DFT results

Crystal & Symmetry & Method & Result \\
\hline
KReH$_2$Cl$_8$ & P$\bar{1}$ & DFT-HSE06 & calculated direct band gap 1.26 eV \\
Tl$_3$PbI$_5$ & P2$_1$2$_1$2$_1$ & DFT-HSE06 & calculated direct band gap 3.22 eV; calculated band gap with SOC 2.51 eV; calculated E$_g$^dir (with SOC) 2.51 eV \\
RaHBr & P4/nmm & DFT-HSE06 & calculated direct band gap 4.35 eV; calculated band gap with SOC 4.31 eV; calculated E$_g$^dir (with SOC) 4.31 eV \\
Li$_3$YBi$_2$S$_6$ & C2/m & DFT-HSE06 & calculated direct band gap 2.89 eV; calculated band gap with SOC 1.98 eV; calculated E$_g$^dir (with SOC) 2.36 eV \\
NaAgGaCl$_5$ & C2/c & r²SCAN+rVV10 & calculated direct band gap 3.59 eV \\
CaNi$_2$O$_4$ & Pbcm & DFT-HSE06 & calculated direct band gap 1.75 eV \\
Bi3O2S3 & I4/mmm & GW (G₀W₀@r²SCAN) & calculated direct band gap 0.96 eV; QP weight at the VBM 0.76; Z$_{CBM}$ 0.79; calculated band gap with SOC 0.53 eV; calculated E$_g$^dir (with SOC) 0.53 eV \\
RbPb$_2$BiCl$_8$ & P2/m & r²SCAN+rVV10 & calculated direct band gap 3.50 eV; calculated band gap with SOC 2.27 eV \\
Hf$_2$ON$_2$ & P1 & DFT-HSE06 & calculated direct band gap 3.26 eV; calculated band gap with SOC 3.09 eV; calculated E$_g$^dir (with SOC) 3.26 eV \\
LiNbO3-type PbZnO$_3$ & - & DFT-HSE06 & calculated direct band gap 1.17 eV; calculated band gap with SOC 1.18 eV; calculated E$_g$^dir (with SOC) 1.18 eV \\
GeSb$_2$Se$_4$ & R3m & r²SCAN+rVV10 & calculated direct band gap 0.27 eV; calculated band gap with SOC 0.00 eV \\
MoO(P$_2$O$_7$) & C2/m & DFT-HSE06 & calculated direct band gap 2.72 eV; calculated band gap with SOC 2.72 eV \\
NaTlPuCl$_6$ & P$\bar{3}$1c & DFT-HSE06 & calculated direct band gap 1.98 eV \\
Ba11W4O23 & P1 & DFT-r2SCAN & calculated direct band gap 3.58 eV; calculated band gap with SOC 3.53 eV \\
TlYS2 & R-3m & GW (G₀W₀@r²SCAN) & calculated direct band gap 3.89 eV; QP weight at the VBM 0.78; Z$_{CBM}$ 0.81; calculated band gap with SOC 2.41 eV; calculated E$_g$^dir (with SOC) 3.81 eV \\
Tl$_2$MgSn$_2$S$_6$ & C2/m & DFT-HSE06 & calculated direct band gap 1.85 eV; calculated band gap with SOC 1.43 eV; calculated E$_g$^dir (with SOC) 1.76 eV \\
C$_5$H$_{10}$Ag$_2$N$_4$S$_2$ & P2/c & DFT-HSE06 & calculated direct band gap 4.69 eV; calculated band gap with SOC 4.49 eV \\
C$_6$H$_6$NBr & P2$_1$/m & DFT-HSE06 & calculated direct band gap 4.82 eV; calculated band gap with SOC 4.78 eV \\
RbNbB$_2$O$_6$ & Pmn2$_1$ & DFT-HSE06 & calculated direct band gap 5.09 eV; calculated band gap with SOC 4.84 eV \\
K$_2$CaSnTe$_4$ & I$\bar{4}$2m & r²SCAN+rVV10 & calculated direct band gap 1.32 eV; calculated band gap with SOC 1.26 eV \\
Rb$_2$U$_3$TaO$_{12}$ & C2/m & DFT-HSE06 & calculated direct band gap 2.86 eV \\
SrPb$_2$NpO$_6$ & R3 & r²SCAN+U & calculated direct band gap 2.62 eV; calculated band gap with SOC 2.25 eV \\
FePd2O6 & P-31m & DFT-HSE06 & calculated direct band gap 1.56 eV \\
C$_2$H$_{10}$Cl$_2$N$_2$ & P2$_1$/c & DFT-HSE06 & calculated direct band gap 7.04 eV; calculated band gap with SOC 6.81 eV \\